First-principles data

Task: estimate the r2SCAN+rVV10 result for the reaction O-H* + HfCp(NMe2)3 → O-Hf(C5H5)(NMe2)2* + HNMe2 (HfCp(NMe2)3 = (cyclopentadienyl)tris(dimethylamido)hafnium) on hydroxylated monoclinic HfO2(-111), with 2.3 terminal OH and 2.3 bridging OH per nm² (1.31 nm² cell).
Answer: length of the new Hf-O bond in the product 2.04 Å